Relaxed structures from a DFT study of the gas-phase ligand exchange MoF5 + AlI3 → MoF4I + AlFI2

They can include metastable forms and fragments. Learned potentials proposed many of the starting structures.

The products' complex (1 Al, 5 F, 3 I and 1 Mo atoms, doublet), relaxed in ωB97X-D3(BJ):
10
pbc="F F F"
Mo -0.09 -1.292 0.278
F 1.743 2.389 -0.988
F -1.742 -0.65 0.641
F -0.63 -2.919 -0.357
F 1.604 -1.372 -0.352
F 0.488 0.673 0.791
Al 0.26 1.849 -0.516
I -1.517 3.412 0.055
I 0.424 -2.129 2.638
I -0.541 0.038 -2.19

An intermediate (1 Al, 5 F, 3 I and 1 Mo atoms, doublet), relaxed in ωB97X-D3(BJ):
10
pbc="F F F"
Mo 0.633 1.216 -0.098
F 0.509 2.921 -0.735
F -0.251 1.479 1.455
F 2.291 1.505 0.64
F 0.639 -0.775 0.581
F 1.288 0.444 -1.592
Al -0.837 -1.672 0.15
I -0.298 -3.396 -1.482
I -2.131 -2.137 2.16
I -1.845 0.415 -1.077
